DFT results

[r2SCAN] Ge2SnSiO8 (Imm2): orientationally averaged effective hole mass (harmonic average) = 1.338 m_e
[HSE06+D3] CS2 (P42/mnm) (remark: doubtful): orientationally averaged effective hole mass (harmonic average) = 1.114 m_e
[r2SCAN] Tl2SeCl4Br2 (I4/mmm): orientationally averaged effective hole mass (harmonic average) = 3.926 m_e
[PBEsol] HgMg2Zn2SeTe4 (Cm), -1% equibiaxial strain in (010): orientationally averaged effective hole mass (harmonic average) = 0.183 m_e, energy relative to the unstrained structure = 1.487 meV per atom, average in-plane normal stress (+ tensile, − compressive) = -0.757 GPa
[r²SCAN+D3(BJ)] C16H14IN3S2 (P1), at 3 GPa (remark: doubtful): orientationally averaged effective hole mass (harmonic average) = 6.923 m_e
[LDA] Al2GeSe (I-42d), -1.6% equibiaxial strain in (001): orientationally averaged effective hole mass (harmonic average) = 0.464 m_e
[vdW-DF-C09] C10H8Br2Cl2N2Pd (P-1), at p = 2 GPa (remark: doubtful): orientationally averaged effective hole mass (harmonic average) = 3.079 m_e
[WC] BaPdO3 (P63/mmc) (remark: doubtful): orientationally averaged effective hole mass (harmonic average) = 3.041 m_e
[r2SCAN] In4Hf2SnO12 (P1) (remark: doubtful): orientationally averaged effective hole mass (harmonic average) = 2.727 m_e
[MGGAC] CO2 (P42/mnm), at 1 GPa (remark: doubtful): orientationally averaged effective hole mass (harmonic average) = 2.929 m_e
[HSE06] ZnNiO2 (Pmmm) (remark: doubtful): orientationally averaged effective hole mass (harmonic average) = 0.837 m_e
[PBEsol] InAlO3 (R3c): orientationally averaged effective hole mass (harmonic average) = 2.708 m_e
[LAK] Cd8SeTe7 (Pmm2), at the lattice parameters of Hg8SeTe7: orientationally averaged effective hole mass (harmonic average) = 0.269 m_e
[r2SCAN] MgCu2SiSSe3 (Cm), +1.6% biaxial strain in the (001) plane: orientationally averaged effective hole mass (harmonic average) = 0.516 m_e, energy relative to the unstrained structure = 2.733 meV per atom, average in-plane normal stress (+ tensile, − compressive) = 1.284 GPa
[HLE17] TlAgCdS2 (P2/c): orientationally averaged effective hole mass (harmonic average) = 1.093 m_e
[HSE06] ZnPtF6 (R-3): orientationally averaged effective hole mass (harmonic average) = 3.143 m_e
[mBJ] Sc3AlO6 (R3), at 9 GPa (remark: doubtful): orientationally averaged effective hole mass (harmonic average) = 1.732 m_e
[PBEsol] SrP2PtO6 (R-3m) (remark: doubtful): orientationally averaged effective hole mass (harmonic average) = 2.119 m_e
[mBJ] CdMnSe2 (Cm) (remark: doubtful): orientationally averaged effective hole mass (harmonic average) = 0.648 m_e
[LDA] SnPbMg2Se2Te2 (P3m1), -1% equibiaxial strain in (0001): orientationally averaged effective hole mass (harmonic average) = 0.493 m_e
[r2SCAN] Mg4SnSiO8 (P3m1): orientationally averaged effective hole mass (harmonic average) = 3.609 m_e
[PBEsol] MgO (Pm-3m), at p = 16 GPa: orientationally averaged effective hole mass (harmonic average) = 1.079 m_e
[r2SCAN] NiCr2TiO6 (R3): orientationally averaged effective hole mass (harmonic average) = 4.253 m_e, G_Hill = 104.8 GPa, aggregate Young's modulus Y (VRH) = 271.7 GPa, elastic stiffness constant C11 = 365.2 GPa, elastic stiffness constant C12 = 161.9 GPa, elastic stiffness constant C13 = 157.0 GPa
[rev-vdW-DF2] InAs7O12 (P1) (remark: doubtful): orientationally averaged effective hole mass (harmonic average) = 2.813 m_e